Crystal	System	Functional	Remark	Infrared intensity (per cell, field normal to the surface) [km/mol]
α-cristobalite SiO₂(101) surface with 4.9 single silanol groups per nm²	band of the antisymmetric C-H stretch of CH3 bonded to Ga (4 modes per cell) at the reacting site after the step O-SiMe3* + GaMe3 → O-GaMe2* + SiMe4 (earlier: SiMe3(NMe2) binds at O-H and loses NMe2 as HNMe2), slab model with a cell area of 1.6 nm²	rev-vdW-DF2	not checked against measurements; the product may have lower forms	9.4